Simulation summary

RPBE gives a lone W atom adsorbed on Ru(0001) with both in-plane lattice constants expanded by 3% (remark: the same calculation in r2SCAN+rVV10 missed its lab check on metal adatoms) an adsorption energy relative to the free atom (negative = bound) of -6.532 eV.
RPBE predicts that an isolated Mo adatom on a pseudomorphic Ta monolayer on W(110) (remark: the same calculation in r2SCAN+rVV10 missed its lab check on metal adatoms; the added element's arrangement is assumed) has an adsorption energy relative to the free atom (negative = bound) of -4.155 eV.
DFT-PBEsol predicts that a single copper adatom on two pseudomorphic layers of Rh on Cu(111) (remark: the same calculation in r2SCAN+rVV10 missed its lab check on metal adatoms; the adatom is partly embedded, or the surface buckles under it; probably depends on the cell's size; the added element's arrangement is assumed) has an adsorption energy relative to the free atom (negative = bound) of -4.048 eV.
RPBE gives a single Cu adatom on two layers of pseudomorphic Nb on Mo(110) (remark: the same calculation in r2SCAN+rVV10 missed its lab check on metal adatoms; the added element's arrangement is assumed) an adsorption energy relative to the free atom (negative = bound) of -3.008 eV.